Computed values

cubic Y2O3 in Ia-3, Zr on Y's site next to interstitial O, charge 0, spin 1/2, on the Y site with 6 O at a mean 2.28 Å, about C1 symmetry, nucleus: Y with 7 O at 2.23 to 2.52 Å, 2.52 Å from the atom with the most spin | PBEsol on HSE06 geometries (remark: this charge is never the stable one; the isotropic part lacks core polarization) | ⁸⁹Y Fermi contact coupling a_iso: 1.08 MHz | anisotropic ⁸⁹Y hyperfine parameter b (A∥ = a + 2b): -1.24 MHz